Simulation summary

| Formula | Space group | Functional | Bulk modulus [GPa] |
|---|---|---|---|
| V10Fe | C2/m | MACE-MPA-0 (machine-learned potential) | 208 |